Simulation summary

r2SCAN run on Ge3Si3N8 (P-6) finished: mean atomic volume = 11.3 Å³ per atom
PBE run on monoclinic Pt1 S5 Se1 Sn2 (Cm, no. 8), +2% isotropic strain within the (100) plane finished: mh* (harmonic average over directions) = 0.469 m_0
revTPSS run on TaWMo2P4 (Amm2) finished: density of states N(E) averaged over approximately EF ± 0.2 eV = 0.464 states/eV per atom
PBE+D3(BJ) run on HfSn3S2Se6 (P3m1), +0.8% biaxial strain in the (0001) plane finished: lattice parameter a = 3.800 Å, c-axis length = 23.81 Å, theoretical density = 5.980 g/cm3, mean distance to the closest neighbouring atom = 2.676 Å, distance from tin to the closest atom in its first coordination shell = 2.625 Å, first-shell Sn bond distance (max.) = 2.720 Å
PBEsol run on monoclinic Mo1 Si6 V1 Zr1 (P2, no. 3), -0.8% isotropic strain within the (001) plane finished: lattice parameter a = 4.662 Å, b lattice parameter = 6.446 Å, c-axis length = 4.728 Å, theoretical density = 5.431 g/cm3, mean distance to the closest neighbouring atom = 2.503 Å, distance from molybdenum to the closest atom in its first coordination shell = 2.521 Å
GLLB-SC run on monoclinic Rb2MoO4, +0.75% axial strain in the [100] direction finished: calculated lowest direct bandgap = 7.034 eV
PBE+D3(BJ) run on cadmoselite (CdSe) (remark: doubtful) finished: static relative permittivity = 11.3; vs lab value: static permittivity = 9.53 (300 K, for shear acoustic mode)
PBEsol run on rhombohedral Mo6 Nd1 Te8 (R-3, no. 148), at the lattice parameters of NdMo6Se8 finished: magnetic moment = 0.21 Bohr magnetons per atom